First-principles data

Calculations on an O self-interstitial in A-La$_2$O$_3$ (charge -1, spin 1/2, about C2h symmetry, nucleus: La with 7 O at 2.27 to 2.80 Å, 4.89 Å from the atom with the most spin, mean of 4 alike) with DD-PBE0 on HSE06 geometries (remark: this charge is never the stable one; the isotropic part lacks core polarization) yield an isotropic ¹³⁹La hyperfine coupling a of 2.52 MHz and an axial ¹³⁹La hyperfine coupling b (A∥ = a + 2b) of 0.61 MHz.

With DD-PBE0 on HSE06 geometries, we obtain for a La-on-Al substitution in α-Al$_2$O$_3$ (charge +1, spin 1/2, about C1 symmetry, nucleus: La with 10 O at 2.14 to 3.05 Å, part of the defect, 4.12 Å from the atom with the most spin) (remark: the isotropic part lacks core polarization) an isotropic ¹³⁹La hyperfine coupling a of 56.8 MHz and an axial ¹³⁹La hyperfine coupling b (A∥ = a + 2b) of 46.3 MHz.